Calculated properties

## half-Heusler IrMnSb, uniaxially strained by +2.4% along [001], zero transverse strain
MACE-MPA-0 (machine-learned potential) results
strain-induced change in total energy: 5.781 meV atom⁻¹
σ_uniaxial (tensile > 0): 3.922 GPa